DFT results

We ran r²SCAN on SiSe2 (P42/mnm) and found that its density of electronic states g(E) within roughly 0.2 eV on either side of the Fermi level is 0.049 states/eV per atom.
We ran r²SCAN on tetragonal CoRuSi$_2$ (P4/mmm) and found that its density of electronic states g(E) within roughly 0.2 eV on either side of the Fermi level is 0.404 states/eV per atom and its mean carrier speed at the Fermi energy is 4.233 10⁵ m/s.
When monoclinic Ni$_2$Ti$_2$GeSi$_3$ (Pm) is calculated with r²SCAN, the density of electronic states g(E) within roughly 0.2 eV on either side of the Fermi level is 0.580 states/eV per atom.
When tetragonal In$_2$CO (P4/mmm) (+2% equibiaxial strain in (001), other strain components zero) is calculated with GGA-PBE, the density of electronic states g(E) within roughly 0.2 eV on either side of the Fermi level is 0.170 states/eV per atom, the mean carrier speed at the Fermi energy is 7.528 10⁵ m/s, the strain-induced change in total energy is 8.712 meV/atom and the avg. in-plane stress (+ = tension) is 5.069 GPa.